* ordered HgSe0.2Te0.8 (space group No. 82): hybrid DFT (HSE06) calculated band gap 0.00 eV
* ordered Sn0.25Si0.75 (space group No. 164): GFN1-xTB (tight binding) volume 24.1 Å³ per atom
* Sb4Al4NAs7 (space group No. 160): N12 volume 24.9 Å³ per atom
* AlFe3Si2 (space group No. 123): hybrid DFT (HSE06) volume 10.4 Å³ per atom